Calculated properties

Calculations on BiSbTe in P3m1 with r2SCAN+rVV10 yield a B0 of 36 GPa.
Calculations on ordered Hf0.9375Ti0.0625O2 in Cm with DFT-r2SCAN yield a B0 of 246 GPa.
With DFT-r2SCAN, we obtain for TiTa2B4 in Immm a B0 of 286 GPa.
Calculations on CsPrMnTe3 in Cmcm with r2SCAN+rVV10 yield a B0 of 20 GPa.
Calculations on SrMg9Au2 in I41/amd with DFT-r2SCAN yield a B0 of 46 GPa.
With DFT-r2SCAN, we obtain for ReCd8Zn7Si16P32 in C2 a B0 of 89 GPa.
With DFT-r2SCAN, we obtain for W5Ge3 in I4/mcm a B0 of 256 GPa.
Calculations on Zr4ZnGa3 in Pmm2 with DFT-r2SCAN yield a B0 of 120 GPa.
Calculations on YCoB5O10 in P21/c with r2SCAN+U yield a B0 of 163 GPa.
With DFT-r2SCAN, we obtain for Zr3TiCu2 in P4mm a B0 of 118 GPa.
Calculations on Ca8La in I4/mmm with DFT-r2SCAN yield a B0 of 19 GPa.
Calculations on Pt5Ge in C2/m with DFT (LDA) yield a B0 of 268 GPa.